HBr on fluorinated r-GeO$_2$(110) with terminal and bridging F densities of 5.6 and 5.6 nm⁻², coverage 0.93 per nm², intact; ωB97M-V//r²SCAN+rVV10 (remark: not checked against measurements; depends on the slab's thickness); adsorption energy E$_{ads}$ (negative = exothermic) -0.26 eV
CF$_2$ adsorbate on NH$_2$-modified α-cristobalite SiO$_2$(101) (NH$_2$: 4.9 nm⁻²), coverage 0.61 per nm², reacted: CH2NF2 (with NH2 from the surface, on Si); RPBE-D3//r²SCAN+rVV10 (remark: not checked against measurements; the surface is metastable, as it has a lower form; other products may be lower); adsorption energy of the reacted state relative to the gas-phase molecule (negative if exothermic) -1.81 eV
Ga_Si near the interface of an a-SiO$_2$ layer on a-InGaZnO$_4$ (model #2), 2.8 Å into the amorphous SiO2 from interface 1, at a site bonded to 4 O; TASK (remark: one site in one model; shallow levels aren't counted; a charge that is stable in HSE06 wasn't tried in r2SCAN); q for E$_{VBM}$ ≤ E$_F$ ≤ E$_{CBM}$ in a-InGaZnO$_4$ -1 e
individual Ru adatom on Pt(111) at +3% (tensile) in-plane biaxial strain; RPBE (remark: not checked against measurements); lowest hopping diffusion barrier 0.443 eV; adatom–surface atom exchange barrier, E$_{ex}$ 0.568 eV
hydroxylated ($\bar{1}$11) face of monoclinic-phase ZrO$_2$ bearing 4.5 bridging OH groups per square nanometer, surface Zr atom (bonded to 6 O, and to O and C of the adsorbate; 1.3 Å below the adsorbate-free surface's top heavy atom) beside intact adsorbed CO2, coverage 0.75 per nm²; r²SCAN on r²SCAN+rVV10 geometries (remark: a bond of the surface opens); atoms-in-molecules (AIM) charge on Zr in the ground state 2.66 e; Bader charge of Zr with the core hole (hole charge included) 2.70 e
aqueous oxidation of the Si-Si bond of SiH2-SiH2 in the ring SiH2(SiH2)4 (a cluster model of amorphous silicon) by peracetic acid, 3 further explicit waters, etchant at 1 mol/L, multistep oxidation; PBE0-D3(BJ)/SMD//B3LYP-D4 (remark: this method missed its lab check); ΔG of the reactant complex vs. separated reactants (25 °C) 24.9 kJ/mol; ΔG(separated reactants → intermediate adduct) at 25 °C 90.0 kJ/mol; Gibbs free energy change from the separate reactants to transition state 2 (Si–O bond formation, Si–Si and O–O bond rupture, H transfer) at 25 °C 99.2 kJ/mol; Gibbs free energy change from the separated reactants to the product complex at 25 °C -446.7 kJ/mol
gas-phase dissociative ionization e⁻ + Cu(OH)(iPr-amd) → Cu(OH) + iPr-amd⁺ (rearranged) + 2 e⁻, iPr-amd: N,N'-diisopropylacetamidinato; r²SCAN-D4//ωB97X-D3(BJ) (remark: not checked against measurements); thermochemical threshold at 0 K 8.77 eV
clean w-ZnO(10$\bar{1}$0), ligand transfer O* + SOF2 → O-SOF* + F*, which hands F to a top Zn atom (originally bonded to 3 O), 1.34 nm² cell; transition-state theory on RPBE//r²SCAN+rVV10 (remark: not checked against measurements); lg(r/s⁻¹) per free surface site at 150 °C, starting from the gas at a pressure of 1 Torr -5.3; lg(r/s⁻¹) per free surface site at 250 °C, starting from the gas at a pressure of 1 Torr -4.3; lg(r/s⁻¹) per free surface site at 350 °C, starting from the gas at a pressure of 1 Torr -3.5; log10(k/s⁻¹) from the adsorbed state at 150 °C 5.6
Al$_8$SbAs$_7$ (space group F$\bar{4}$3m, No. 216), S$_\text{Sb}$ center, an ordered alloy; r²SCAN with HSE06 band edges (remark: this method missed its lab check); highest stable charge q 1 e; lower end of the stable charge-state range 0.00 e
TS of the ligand exchange InHF$_2$(g) + SiH$_4$(g) → InH$_2$F(g) + SiH$_3$F(g), singlet path; ωB97X-D3(BJ); incipient Si–F bond distance 1.85 Å; Mayer bond order between the bond-forming Si and F atoms 0.58
Ag monomer on Fe(100); RPBE (remark: the same calculation in r2SCAN+rVV10 missed its lab check on barriers); lowest hopping diffusion barrier 0.348 eV; adatom–surface atom exchange barrier, E$_{ex}$ 0.867 eV
bare (111)-oriented gold surface, ordered monolayer of the phosphonic acid C6H2F5O3P (R-PO(OH)2 → RPO3H* + ½ H2, R = pentafluorophenyl), 3.92 molecules per nm², 2 per cell; rev-vdW-DF2 (remark: this kind of calculation missed its lab check; without the herringbone reconstruction); height of the monolayer's topmost atom above that of the uncoated surface, excluding hydrogen atoms 8.6 Å